Within r2SCAN meta-GGA, RbCu3S2 (space group C2/m) is found to have a minimum direct band gap in r2SCAN (starting point of the model) of 0.79 eV.